Simulation summary

Crystal, Symmetry, System, Functional, Enthalpy of formation [eV atom⁻¹]
F6Hg2SSi, I-42d, spin polarization neglected, DFT (r2SCAN), -2.30
Al2N6W3, Cmcm, -, DFT (r2SCAN), -0.87